Within r2SCAN+rVV10, the reaction Ru(EtCp)2 → C14H17Ru* + H* (by C-H scission; Ru(EtCp)2 = bis(ethylcyclopentadienyl)ruthenium) at a full inhibitor layer of (dimethylamino)trimethylsilane (bound by SiMe3(NMe2) → SiC5H14N* + ½ H2; 2.2 per nm²) on Ru (101̄0), bare (0.92 nm² supercell) (remark: r2SCAN+rVV10's magnetism here may be an artefact) is found to have a transition-state C–H distance (reacting atoms) of 1.53 Å, a transition-state H–Ru distance (reacting atoms) of 2.09 Å and a transition-state C–Ru distance (reacting atoms) of 2.28 Å.

Within r2SCAN+rVV10, the reaction MoOF3* + H2 → MoHOF2* + HF on TiN(111), with a full layer of O in the places of the next N, and H on one O in three, carrying the product of O-H* + MoOF4 → O-MoOF3* + HF (0.93 nm² cell) (remark: not checked against measurements; the reference surface relaxed to a lower form) is found to have an ETS − E(separated reactants) of 1.14 eV, an adsorbed-product state energy with respect to the isolated reactants of 0.85 eV, a reaction energy from the separated reactants to the separated products of 1.16 eV and a desorption energy of the gaseous by-product of 0.31 eV.

Tricarbonyl(trimethylenemethane)ruthenium adsorbed on F-terminated amorphous HfO₂ (6.7 F nm⁻²) (1.19 nm² supercell) was studied in r2SCAN+rVV10 (remark: not checked against measurements; one patch of a glass that a learned potential made; the slab has a lower form), where its E_ads of the molecule (negative = bound) equals -1.08 eV.

Within rev-vdW-DF2//r2SCAN+rVV10, the reaction HfCl4 → HfCl3* + Cl* at a full inhibitor layer of 1,2-ethanedithiol (bound by ethanedithiol → C2H5S2* + ½ H2; 6.1 per nm²), less one molecule per cell, on bare Cu(111) (1.48 nm² cell) (remark: not checked against measurements; a surface atom is drawn up, over an unknown barrier; an unconfirmed saddle; the reference layer relaxed to a lower form) is found to have an ETS − E(separated reactants) of 0.78 eV, an activation energy from the adsorbed state of 1.89 eV and a change in transition-state energy due to the inhibitor (inhibited − uninhibited, most favorable site on each) of 1.42 eV.

Within transition-state theory on rev-vdW-DF2//r2SCAN+rVV10, the reaction MoOCl(μ-O)* + H2 → MoHCl(OH)(μ-O)* on Si(100)-(2×1), with one H on each dimer atom, carrying the product of Si-H* + MoO2Cl2 → Si-MoO2Cl* + HCl (with one of its O inserted into a bond of the surface) (1.18 nm² cell, gas at 10 Pa) (remark: not checked against measurements; a barrierless path may exist; a spin crossing wasn't calculated; a structure isn't fully relaxed; its electronic state is in doubt; the path was followed in a higher electronic state; the precursor's own reaction is doubtful) is found to have a lg(rf / s⁻¹) per site, reverse reaction excluded, T = 250 °C of -7.3.

Tetrakis(ethylmethylamido)hafnium adsorbed on α-cristobalite SiO₂(101) with a surface Si-H density of 4.9 nm⁻² (1.63 nm² periodic slab, gas held at 10 Pa) was studied in transition-state theory on r2SCAN+rVV10 (remark: not checked against measurements), where its log10 of the equilibrium fractional coverage by the intact molecule at 250 °C, ignoring reactions equals -9.2.

The reaction MoF6 → MoF4* + F* + F* at a full inhibitor layer of acetic acid (bound by AcOH → C2H3O* + O* + ½ H2; 3.9 per nm²), less one molecule per cell, on Mo (110), bare (1.54 nm² periodic slab, gas held at 10 Pa) was studied in transition-state theory on r2SCAN+rVV10 (remark: not checked against measurements; from a constrained structure, not a true saddle; other bonds change too; with estimated vibrations), where its base-10 logarithm of the reverse rate coefficient in s⁻¹ at 400 °C equals 11.6 and its decadic logarithm of the reaction probability per incident molecule at 400 °C equals 0.0.

Within optB88-vdW//r2SCAN+rVV10, the reaction CHO2* + H2O → HCOOH + OH* at a full inhibitor layer of HCOOH (bound by HCOOH → CHO2* + ½ H2; 7.4 per nm²) on W (110), bare (1.48 nm² supercell) (remark: r2SCAN+rVV10 missed its lab check on layers' densities and losses) is found to have an activation energy from the adsorbed state of 0.70 eV, an ETS − E(separated reactants) of 0.11 eV, an adsorbed-product state energy with respect to the isolated reactants of 0.00 eV, a reaction energy from the separated reactants to the separated products of 1.21 eV, an energy of the separated products relative to the separated reactants, with surface annealing of 0.99 eV and a desorption energy of the gaseous by-product of 1.22 eV.